Simulation summary

Ba4Pt3Si16P4 (P-43n); r2SCAN+rVV10; m_h* along the heaviest direction 0.91 m_e; energy separation between the highest and second-highest valence bands at the VBM k-point 0.04 eV; minimum splitting between the top two valence bands near the VBM 0.00 eV; splitting between the spin-up and spin-down valence band maxima 0.00 eV
RhSiSe (P21/c); r2SCAN+rVV10; m_h* along the heaviest direction 1.39 m_e; energy separation between the highest and second-highest valence bands at the VBM k-point 0.00 eV; minimum splitting between the top two valence bands near the VBM 0.00 eV; splitting between the spin-up and spin-down valence band maxima 0.00 eV
ZnAlAsSe (R3m); r2SCAN+rVV10; m_h* along the heaviest direction 1.47 m_e; energy separation between the highest and second-highest valence bands at the VBM k-point 0.00 eV; minimum splitting between the top two valence bands near the VBM 0.00 eV; splitting between the spin-up and spin-down valence band maxima 0.00 eV
WSBr (F-43m); r2SCAN+rVV10; m_h* along the heaviest direction 7.83 m_e; energy separation between the highest and second-highest valence bands at the VBM k-point 0.00 eV; minimum splitting between the top two valence bands near the VBM 0.00 eV; splitting between the spin-up and spin-down valence band maxima 0.00 eV
ScIn5Se3S6 (P6_3cm); r2SCAN+rVV10; m_h* along the heaviest direction 4.77 m_e; energy separation between the highest and second-highest valence bands at the VBM k-point 0.19 eV; minimum splitting between the top two valence bands near the VBM 0.10 eV; splitting between the spin-up and spin-down valence band maxima 0.00 eV
CdGe2I6 (R-3); r2SCAN+rVV10; m_h* along the heaviest direction 2.73 m_e; energy separation between the highest and second-highest valence bands at the VBM k-point 0.32 eV; minimum splitting between the top two valence bands near the VBM 0.14 eV; splitting between the spin-up and spin-down valence band maxima 0.00 eV
ZrNb2WO4(AsO4)4 (P4); r2SCAN+rVV10 (remark: or more); m_h* along the heaviest direction 50 m_e
ordered GeSe0.5S0.5 (P2_1/m); r2SCAN+D4; m_h* along the heaviest direction 1.76 m_e; energy separation between the highest and second-highest valence bands at the VBM k-point 1.01 eV; minimum splitting between the top two valence bands near the VBM 0.63 eV; splitting between the spin-up and spin-down valence band maxima 0.00 eV
Ca2InGa2GeSi2O12F (P21/m); r2SCAN (remark: or more); m_h* along the heaviest direction 50 m_e
K2SnSi3O9·H2O (P212121); r2SCAN (remark: or more); m_h* along the heaviest direction 50 m_e
Zn2InOF5 (Cmmm); r2SCAN+rVV10 (remark: or more); m_h* along the heaviest direction 50 m_e
MgZn4InAlO8 (Pm); r2SCAN (remark: or more); m_h* along the heaviest direction 50 m_e
Si8BC8P (P3m1); r2SCAN+rVV10 (remark: or more); m_h* along the heaviest direction 50 m_e
ScSnS3 (R-3); r2SCAN; m_h* along the heaviest direction 2.26 m_e; energy separation between the highest and second-highest valence bands at the VBM k-point 1.06 eV; minimum splitting between the top two valence bands near the VBM 0.68 eV; splitting between the spin-up and spin-down valence band maxima 0.00 eV
CdPtTe2Cl2 (P-3m1); r2SCAN+rVV10 (remark: or more); m_h* along the heaviest direction 50 m_e
Ac2Sn2O7 (Fd-3m); r2SCAN; m_h* along the heaviest direction 2.18 m_e; energy separation between the highest and second-highest valence bands at the VBM k-point 0.00 eV; minimum splitting between the top two valence bands near the VBM 0.00 eV; splitting between the spin-up and spin-down valence band maxima 0.00 eV